Computed values

a free-standing (010) film of 10 cation layers cut from θ (C2/m) Al2O3, indexed on a 11.8 × 2.9 × 5.6 Å cell, with 3 H2O taken up on each face per 64 Å² cell by r2SCAN+rVV10 (remark: not checked against measurements) => surface stress along the cell's 5.61 Å edge (positive if tensile) -1.04 N/m, surface stress perpendicular to the cell's 5.61 Å edge (positive if tensile) -0.39 N/m, magnitude of the shear surface stress along the cell's 5.61 Å edge 0.69 N/m